Calculated properties

compound; space group; case; functional; density of electronic states g(E) within roughly 0.2 eV on either side of the Fermi level [states/eV per atom]
RhGa4; P-421c, no. 114; (001) face, 13.0 Å film; SCAN; 0.270